compound & symmetry & case & theory & remark & result \\
\hline
CrIr3 & Pm-3m & - & DFT-PBEsol & - & Debye temperature derived from elastic moduli 485.1 K \\
Hf₃TaS₂Te₅Se & No. 6 & -3% (010) biaxial strain & r2SCAN+D3(BJ) & - & mean density of states in a window of roughly ±0.4 eV centred on E_F 0.355 states/eV per atom; strain energy per atom 11.84 meV/atom; average in-plane stress (tensile positive) -2.457 GPa \\
Cu₃In₂ & No. 164 & constrained to the Ni₃In₂ lattice & DFT-r2SCAN & - & mean density of states in a window of roughly ±0.2 eV centred on E_F 0.220 states/eV per atom \\
Nb₃MoRu₂ & No. 123 & +1.5% uniaxial deformation along [001], cell otherwise fixed & DFT-PBEsol & doubtful: the k-mesh, or the interpolation on it, may be too coarse & mean density of states in a window of roughly ±0.2 eV centred on E_F 0.798 states/eV per atom \\